Computed values

r²SCAN predicts that SrCuCl4 in I4/mcm (remark: not the ground state) has a lowest optical phonon at the zone centre (negative if imaginary) of 51.26 cm⁻¹.
HSE gives tetragonal SrNbNO2 in I4cm (+1% uniaxial strain parallel to [110]) a lowest optical phonon at the zone centre (negative if imaginary) of 48.24 cm⁻¹.
HSE06+D3(BJ) predicts that monoclinic SiP (silicon phosphide) in C2/m (ε = +3% along [010], all other strain components zero) has a lowest optical phonon at the zone centre (negative if imaginary) of 99.94 cm⁻¹.
MACE-MPA-0 (machine-learned potential) predicts that rhombohedral Cs3PS3 in R3m has a lowest optical phonon at the zone centre (negative if imaginary) of 34.10 cm⁻¹.
GGA-PBEsol predicts that trigonal SrBi2S6 in P-31m (+1% uniaxial strain parallel to [1-100]) has a lowest optical phonon at the zone centre (negative if imaginary) of -26.53 cm⁻¹.
GGA-PBEsol gives orthorhombic SrCu2GaSn in Imm2 (in the unit cell of SrAg2GaSn) a lowest optical phonon at the zone centre (negative if imaginary) of 50.84 cm⁻¹.
PET-OMat-S (machine-learned potential) predicts that monoclinic Cu2GeS3 in Cc (+1.5% biaxial strain in the (010) plane) has a lowest optical phonon at the zone centre (negative if imaginary) of 59.74 cm⁻¹.
r²SCAN gives cubic NbNi2 in Fd-3m a lowest optical phonon at the zone centre (negative if imaginary) of 90.60 cm⁻¹.
PET-OMat-S (machine-learned potential) predicts that Zn2SeTe in P4/mmm has a lowest optical phonon at the zone centre (negative if imaginary) of -83.26 cm⁻¹.
r²SCAN predicts that Au3In in Pmmn (-3% uniaxial strain along [001], other dimensions held) has a lowest optical phonon at the zone centre (negative if imaginary) of 50.54 cm⁻¹.
GGA-PBEsol gives orthorhombic ZrTa5 in Cmmm a lowest optical phonon at the zone centre (negative if imaginary) of 80.00 cm⁻¹, an electron-phonon coupling constant λ of 1.389 and an electrons' mean free path at 300 K of 1.711 nm.
r²SCAN gives cubic LiRu2Si in Fm-3m a lowest optical phonon at the zone centre (negative if imaginary) of 185.6 cm⁻¹.